Computed values

Within r2SCAN ΔSCF on r2SCAN+rVV10 geometries, a surface O atom (bonded to Si, and to Mo of the adsorbate; 0.4 Å below the adsorbate-free surface's top heavy atom) beside the adsorbed product of the step O-Mo(NtBu)2(NMe2)* → O-Mo(NtBu)(NMe2)(NH)* + Me2C=CH2 (earlier: Mo(NtBu)2(NMe2)2 binds at O-H and loses NMe2 as HNMe2) on (101) surface of α-cristobalite SiO₂ with a single-silanol density of 4.9 nm⁻² (coverage 0.61 per nm²) (remark: its lab check passed, but had no case like this; the product may have lower forms) is found to have an O 1s core-electron binding energy (CEBE) from the adsorbate-free substrate's vacuum level on a scale anchored to one measured line of 536.77 eV, an O 1s binding energy shift relative to the substrate peak of -1.20 eV, an O 1s XPS shift due to initial-state effects, measured from the substrate's own peak of -0.28 eV and a ΔBE_final(O 1s) vs. substrate peak of -0.92 eV. Within PBEsol ΔSCF on r2SCAN+rVV10 geometries, an O atom (bonded to C and Al, and to Al of the surface) of intact adsorbed AlMe2(OiPr) on a-Al₂O₃ (7.2 OH/nm²) (coverage 0.90 per nm²) (remark: its lab check passed, but had no case like this; one small patch, and a learned potential made the glass; the surface is metastable, as it has a lower form; a bond of the surface opens) is found to have an O 1s core-electron binding energy (CEBE) from the adsorbate-free substrate's vacuum level on a scale anchored to one measured line of 537.15 eV and an O 1s binding energy shift relative to the substrate peak of 1.10 eV. A surface O atom (bonded to H and 3 Hf; 2.5 Å below the adsorbate-free surface's top heavy atom) beside reacted HCOOH (split into CHO2 (on Hf) and H (on O)) on amorphous HfO2 with 6.7 OH per nm² (coverage 0.84 per nm²) was studied in HSE06 ΔSCF on r2SCAN+rVV10 geometries (remark: its lab check passed, but had no case like this; one small patch, and a learned potential made the glass; other products may be lower), where its O 1s core-electron binding energy (CEBE) from the adsorbate-free substrate's vacuum level on a scale anchored to one measured line equals 536.79 eV and its O 1s binding energy shift relative to the substrate peak equals 2.44 eV.